{"compound": "bare W(110)", "system": "reaction hexyne → C6H9* + H* (by C-H scission; hexyne = 3-hexyne), 1.13 nm² cell", "method": "RPBE//r2SCAN+rVV10", "remark": "not checked against measurements", "reaction energy (from the separated reactants to the adsorbed products, with the surface annealed) [eV]": -3.02}
{"compound": "the reaction Ti(Cp)* → Ti* + (Cp)* on Si-terminated C54-TiSi2(111)", "method": "optB88-vdW//rev-vdW-DF2", "remark": "this method puts whole depositions too far uphill; the surface itself rearranges", "reaction energy (each species adsorbed separately) [eV]": 1.85}
{"compound": "amorphous WO3 slab with a surface OH density of 4.1 per nm², modeling the native oxide on tungsten", "system": "reaction O-H* + Ru(tmm)(CO)3 → O-Ru(CO)3(tmm·H)* (Ru(tmm)(CO)3 = tricarbonyl(trimethylenemethane)ruthenium), supercell area of 1.46 nm²", "method": "ωB97M-V//r2SCAN+rVV10", "remark": "not checked against measurements; one patch of a glass that a learned potential made", "reaction energy (from the separated reactants to the adsorbed products) [eV]": -1.23}
{"compound": "amorphous Al2O3 with 7.2 OH per nm²", "system": "reaction [C2H5O]* + MoCl5 → Cl* + [C2H5O]MoCl4 at a full inhibitor layer of ethanol (bound by EtOH + OH* → C2H5O* + H2O; 5.4 per nm²), less one molecule per cell,, 1.11 nm² cell", "method": "optB88-vdW//r2SCAN+rVV10", "remark": "not checked against measurements; in the adsorbed product the ligand only bridges to the surface; one patch of a glass that a learned potential made; the slab has a lower form", "reaction energy (from the separated reactants to the adsorbed products) [eV]": -1.00}
{"compound": "the reaction RhH(PF3)* → RhH* + PF3* on Rh(111)", "method": "RPBE//rev-vdW-DF2", "remark": "this method puts whole depositions too far uphill; a ligand is bound by another atom than usual", "reaction energy (each species adsorbed separately) [eV]": -0.06}
{"compound": "the reaction SiF* → F* + Si* on Ni/Si-terminated NiSi(111)", "method": "RPBE//rev-vdW-DF2", "remark": "not checked against measurements", "reaction energy (each species adsorbed separately) [eV]": -0.36}
{"compound": "surface reaction *BF → *B + *F on the Mo(110) surface already carrying 23.2 boron atoms per nm²", "system": "A = 1.12 nm²", "method": "optB88-vdW//rev-vdW-DF2", "remark": "not checked against measurements", "reaction energy (each species adsorbed separately) [eV]": -0.02}
{"compound": "dissociation step *CNH → *NH + *C on the (110) facet of CoAl terminated by both Al and Co", "method": "RPBE//rev-vdW-DF2", "remark": "not checked against measurements", "reaction energy (each species adsorbed separately) [eV]": 0.02}
{"compound": "CHCHCHCHCHC* → CHCHCCHCHC* + H* on Co(0001)", "method": "rev-vdW-DF2", "remark": "not checked against measurements", "reaction energy (each species adsorbed separately) [eV]": 0.05}
{"compound": "a-HfO2 (6.7 OH/nm²)", "system": "reaction O-H* + HfCl4 → O-HfCl3* + HCl at a full inhibitor layer of butanethiol (bound by BuSH + OH* → C4H9S* + H2O; 3.3 per nm²), less one molecule per cell,, supercell area of 1.19 nm²", "method": "optB88-vdW//r2SCAN+rVV10", "remark": "not checked against measurements; one patch of a glass that a learned potential made", "reaction energy (from the separated reactants to the adsorbed products) [eV]": -1.20}
{"compound": "a-Ta2O5 (4.7 OH/nm²)", "system": "reaction C4H12NOSi* + H2O → C4H13NOSi + OH* at a full inhibitor layer of bis(dimethylamino)dimethylsilane (bound by SiMe2(NMe2)2 + H* → SiC4H12N* + C2H7N; 3.1 per nm²), supercell area of 1.27 nm²", "method": "ωB97M-V//r2SCAN+rVV10", "remark": "r2SCAN+rVV10 missed its lab check on layers' densities and losses; one patch of a glass that a learned potential made; the slab has a lower form", "reaction energy (from the separated reactants to the adsorbed products) [eV]": 0.71, "reaction energy (from the separated reactants to the separated products) [eV]": 1.40, "desorption energy of the gaseous product [eV]": 0.69}
{"compound": "reaction cyclo[C(CH2CH3)CH2CHCHCHCH]* → PhEt* + H* on Ru(10-15)", "system": "PhEt: ethylbenzene", "method": "rev-vdW-DF2", "remark": "not checked against measurements", "reaction energy (each species adsorbed separately) [eV]": -0.52}
{"compound": "CH2CHO* → CH2CO* + H* on Ir(111)", "method": "rev-vdW-DF2", "remark": "not checked against measurements", "reaction energy (each species adsorbed separately) [eV]": -0.38}
{"compound": "Ta(CH3O)(NH3)* → Ta(NH3)* + CH3O* on TaN(10-11) (ε phase, N-term.)", "method": "r2SCAN+rVV10//rev-vdW-DF2", "remark": "this method puts whole depositions too far uphill", "reaction energy (each species adsorbed separately) [eV]": 0.08}
{"compound": "reaction AlH(N(CH3)2)2* → AlH(N(CH3)2)* + N(CH3)2* on Al-terminated θ-CuAl2(001)", "method": "optB88-vdW//rev-vdW-DF2", "remark": "this method puts whole depositions too far uphill", "reaction energy (each species adsorbed separately) [eV]": 0.25}
{"compound": "CH3CH2OH* → CH3CHOH* + H* on Cu(111)", "method": "optB88-vdW//rev-vdW-DF2", "remark": "not checked against measurements", "reaction energy (each species adsorbed separately) [eV]": 0.97}